Crystal & Space group & System & Functional & Remark & Directional harmonic mean hole mass ⟨1/m_h*⟩⁻¹ [mₑ] \\
\hline
Sr2ZrTiO6 & I4/m, No. 87 & -1.5% uniaxial strain along [110] & GGA-PBEsol & doubtful & 2.127 \\
SiGe3O8 & C2, No. 5 & +1% uniaxial strain along [010] & GGA-PBE & - & 2.662 \\